DFT results

When trigonal Pd<sub>8</sub>Te<sub>7</sub>Cl (space group #164) (two solute atoms far from each other) is calculated with HSE06, the near-Fermi-level density of states (DOS, window half-width ≈ 0.4 eV) is 0.410 states/eV per atom.